Cr-Ru-Ir compound CrRu₂Ir (Pnma) by r2SCAN with spin–orbit coupling => μ_orb of Ir (spins ∥ b) 0.011 Bohr magnetons
silver nickel chromium selenide Ag₂NiCr₃Se₈ (R3̄m) by r2SCAN with spin–orbit coupling => orbital moment μL of Ni for spins parallel to the c axis 0.025 Bohr magnetons, orbital moment μL of Cr for spins parallel to the c axis -0.007 Bohr magnetons, mL(Ni) with spins along the a direction 0.026 Bohr magnetons, mL(Cr) with spins along the a direction -0.008 Bohr magnetons
manganese rhodium zinc germanide MnRh₄Zn₂Ge (P4/mmm) by r2SCAN with spin–orbit coupling => μ_orb of Mn (spins ∥ b) 0.024 Bohr magnetons, μ_orb of Rh (spins ∥ b) -0.004 Bohr magnetons, orbital moment μL of Mn for spins parallel to the c axis 0.023 Bohr magnetons
Nb-V-Pd compound Nb₂VPd₉ (P4/mmm) by r2SCAN with spin–orbit coupling => orbital moment μL of V for spins parallel to the c axis -0.008 Bohr magnetons, mL(V) with spins along the a direction -0.008 Bohr magnetons
SrMn₂AsP (I4mm) by r2SCAN with spin–orbit coupling => orbital moment μL of Mn for spins parallel to the c axis 0.013 Bohr magnetons, mL(Mn) with spins along the a direction 0.012 Bohr magnetons
Mg-Ni-Pt compound MgNi₂Pt₉ (P4/mmm) by r2SCAN with spin–orbit coupling => orbital moment μL of Ni for spins parallel to the c axis 0.024 Bohr magnetons, mL(Ni) with spins along the a direction 0.027 Bohr magnetons
Nb-Mn-Al compound Nb₂MnAl₃ (P6₃/mmc) by r2SCAN with spin–orbit coupling => orbital moment μL of Mn for spins parallel to the c axis 0.020 Bohr magnetons, mL(Mn) with spins along the a direction 0.030 Bohr magnetons
TiTa3Fe8 (R3m) by r2SCAN with spin–orbit coupling => orbital moment μL of Ti for spins parallel to the c axis -0.045 Bohr magnetons, mL(Ti) with spins along the a direction -0.041 Bohr magnetons